{"formula": "tetragonal MgLaPd2Al intermetallic", "sg": "#119", "xc": "r²SCAN", "ρ [g/cm3]": 6.508, "⟨dNN⟩ [Å]": 2.740, "a [Å]": 4.183, "c-axis lattice parameter [Å]": 11.76, "avg. NN distance at the Al site (8 neighbors) [Å]": 2.783}
{"formula": "orthorhombic GaCuSSe", "sg": "#24", "xc": "r²SCAN", "ρ [g/cm3]": 5.036, "⟨dNN⟩ [Å]": 2.324, "a [Å]": 5.437, "unit-cell parameter b [Å]": 5.476, "c-axis lattice parameter [Å]": 10.82, "avg. NN distance at the Ga site (4 neighbors) [Å]": 2.363}
{"formula": "Mg4RhCu3", "sg": "P4/mmm", "xc": "r²SCAN", "ρ [g/cm3]": 5.395, "⟨dNN⟩ [Å]": 2.688, "a [Å]": 4.370, "c-axis lattice parameter [Å]": 6.299, "avg. NN distance at the Rh site (8 neighbors) [Å]": 2.684}
{"formula": "trigonal sodium copper sulfide NaCu3S2", "sg": "#164", "xc": "r²SCAN", "ρ [g/cm3]": 3.725, "⟨dNN⟩ [Å]": 2.335, "a [Å]": 5.046, "c-axis lattice parameter [Å]": 5.615, "avg. NN distance at the Na site (6 neighbors) [Å]": 3.149}
{"formula": "tetragonal RuNi2Al3 intermetallic", "sg": "#123", "xc": "r²SCAN", "ρ [g/cm3]": 6.726, "⟨dNN⟩ [Å]": 2.510, "a [Å]": 2.968, "c-axis lattice parameter [Å]": 8.393, "avg. NN distance at the Ni site (14 neighbors) [Å]": 2.681}
{"formula": "orthorhombic calcium yttrium silver telluride CaYAgTe3", "sg": "#63", "xc": "r²SCAN", "ρ [g/cm3]": 5.737, "⟨dNN⟩ [Å]": 2.908, "a [Å]": 4.329, "unit-cell parameter b [Å]": 14.50, "c-axis lattice parameter [Å]": 11.43, "avg. NN distance at the Ca site (10 neighbors) [Å]": 3.519}
{"formula": "monteponite (cadmium(II) oxide)", "case": "-2.25% biaxial strain parallel to (110)", "xc": "r²SCAN", "ρ [g/cm3]": 8.357, "⟨dNN⟩ [Å]": 2.300, "shortest bond length from O to its first coordination sphere [Å]": 2.300, "first-shell O bond distance (max.) [Å]": 2.356, "strain perpendicular to the (110) plane [%]": 2.489, "lab value": "unstrained CdO (Fm-3m): density 8.15 g/cm³ (293 K, crystalline)"}
{"formula": "MgTi2O4", "sg": "Fd-3m", "case": "+2% biaxial strain in the (110) plane", "xc": "r²SCAN", "ρ [g/cm3]": 3.970, "⟨dNN⟩ [Å]": 1.994, "shortest bond length from O to its first coordination sphere [Å]": 1.968, "first-shell O bond distance (max.) [Å]": 2.066, "strain perpendicular to the (110) plane [%]": -2.039, "lab value": "unstrained MgTi2O4 (spinel, Fd-3m): density 4.05 g/cm³ (pycnometry)"}
{"formula": "monoclinic Te4Sb3AsBr4", "sg": "#8", "xc": "rVV10", "ρ [g/cm3]": 5.262, "⟨dNN⟩ [Å]": 2.937, "a [Å]": 13.01, "unit-cell parameter b [Å]": 8.432, "c-axis lattice parameter [Å]": 9.700, "conventional unit-cell parameter β [deg]": 131.1}
{"formula": "Sn7Ge6Pb2Si", "sg": "Pm", "xc": "r²SCAN", "ρ [g/cm3]": 5.903, "⟨dNN⟩ [Å]": 2.615, "a [Å]": 6.221, "unit-cell parameter b [Å]": 4.385, "c-axis lattice parameter [Å]": 17.63, "conventional unit-cell parameter β [deg]": 90.16}
{"formula": "monoclinic HfGaInZnN4", "sg": "#6", "xc": "r²SCAN", "ρ [g/cm3]": 7.468, "⟨dNN⟩ [Å]": 1.998, "a [Å]": 4.742, "unit-cell parameter b [Å]": 3.392, "c-axis lattice parameter [Å]": 6.697, "conventional unit-cell parameter β [deg]": 90.04}
{"formula": "orthorhombic scandium indium yttrium nitride Sc2InYN4", "sg": "#65", "xc": "r²SCAN", "ρ [g/cm3]": 5.780, "⟨dNN⟩ [Å]": 2.311, "a [Å]": 6.509, "unit-cell parameter b [Å]": 9.366, "c-axis lattice parameter [Å]": 3.295, "avg. NN distance at the Y site (6 neighbors) [Å]": 2.331}
{"formula": "tetragonal V4Pd intermetallic", "sg": "#139", "xc": "r²SCAN", "ρ [g/cm3]": 7.589, "⟨dNN⟩ [Å]": 2.571, "a [Å]": 2.997, "c-axis lattice parameter [Å]": 15.11, "avg. NN distance at the V site (14 neighbors) [Å]": 2.765}
{"formula": "rhombohedral potassium rhodium selenide KRhSe2", "sg": "#166", "xc": "r²SCAN", "ρ [g/cm3]": 5.443, "⟨dNN⟩ [Å]": 2.709, "a [Å]": 3.854, "c-axis lattice parameter [Å]": 21.34, "avg. NN distance at the K site (6 neighbors) [Å]": 3.231}
{"formula": "MgYAg2", "sg": "Fm-3m", "xc": "r²SCAN", "ρ [g/cm3]": 6.477, "⟨dNN⟩ [Å]": 3.014, "a [Å]": 6.961, "avg. NN distance at the Ag site (8 neighbors) [Å]": 3.014}
{"formula": "LiNO3", "sg": "R-3c", "xc": "HSE", "ρ [g/cm3]": 2.354, "⟨dNN⟩ [Å]": 1.425, "a [Å]": 4.695, "c-axis lattice parameter [Å]": 15.28, "avg. NN distance at the Li site (6 neighbors) [Å]": 2.165, "lab value": "density 2.38 g/cm³ (given as specific gravity), a = 4.692, c = 15.22 Å"}
{"formula": "trigonal barium silver telluride BaAg2Te2", "sg": "#164", "xc": "HSE", "ρ [g/cm3]": 6.396, "⟨dNN⟩ [Å]": 3.006, "a [Å]": 4.802, "c-axis lattice parameter [Å]": 7.906, "avg. NN distance at the Ba site (6 neighbors) [Å]": 3.463}
{"formula": "Be3CdSeTe3", "sg": "R3m", "xc": "r²SCAN", "ρ [g/cm3]": 5.184, "⟨dNN⟩ [Å]": 2.419, "a [Å]": 4.051, "c-axis lattice parameter [Å]": 40.65, "avg. NN distance at the Cd site (4 neighbors) [Å]": 2.747}
{"formula": "orthorhombic Cd6S5Se", "sg": "#25", "xc": "r²SCAN", "ρ [g/cm3]": 4.876, "⟨dNN⟩ [Å]": 2.553, "a [Å]": 4.187, "unit-cell parameter b [Å]": 12.57, "c-axis lattice parameter [Å]": 5.914, "avg. NN distance at the Cd site (4 neighbors) [Å]": 2.564}
{"formula": "orthorhombic Rh2CdLi3 intermetallic", "sg": "#65", "xc": "r²SCAN", "ρ [g/cm3]": 6.489, "⟨dNN⟩ [Å]": 2.574, "a [Å]": 4.566, "unit-cell parameter b [Å]": 8.637, "c-axis lattice parameter [Å]": 4.400, "avg. NN distance at the Li site (12 neighbors) [Å]": 2.786}
{"formula": "trigonal sodium lithium palladium fluoride NaLiPdF6", "sg": "#149", "xc": "r²SCAN", "ρ [g/cm3]": 3.715, "⟨dNN⟩ [Å]": 1.971, "a [Å]": 5.127, "c-axis lattice parameter [Å]": 4.916, "avg. NN distance at the Na site (6 neighbors) [Å]": 2.297}
{"formula": "trigonal cesium potassium palladium carbide CsKPdC2", "sg": "#156", "xc": "HSE", "ρ [g/cm3]": 3.670, "⟨dNN⟩ [Å]": 2.184, "a [Å]": 5.468, "c-axis lattice parameter [Å]": 5.286, "avg. NN distance at the Cs site (12 neighbors) [Å]": 3.570}
{"formula": "cubic Sn3SiGe4", "sg": "#215", "xc": "r²SCAN", "ρ [g/cm3]": 5.245, "⟨dNN⟩ [Å]": 2.523, "a [Å]": 5.978, "average distance between Si and its 4 nearest neighbours [Å]": 2.456, "average distance between Sn and its 4 nearest neighbours [Å]": 2.636}
{"formula": "orthorhombic Zn2Mg2SSe3", "sg": "#25", "xc": "r²SCAN", "ρ [g/cm3]": 3.944, "⟨dNN⟩ [Å]": 2.440, "a [Å]": 4.040, "unit-cell parameter b [Å]": 8.121, "c-axis lattice parameter [Å]": 5.754, "average distance between Se and its 4 nearest neighbours [Å]": 2.508}